PdRh2 (P-3m1); DFT (LDA); density of states N(E) averaged over approximately E_F ± 0.4 eV: 1.603 states/eV per atom
Ni4Rh (I4/m); PET-OMat-S (machine-learned potential); incompressibility: 205 GPa
Hg2S3Zn(100) surface (Cmc21), 12.1 Å film; r2SCAN+D3(BJ); surface energy: 0.37 J/m²
Al5As6Ga (P-4m2); mTASK; median optical excitation energy: 6.056 eV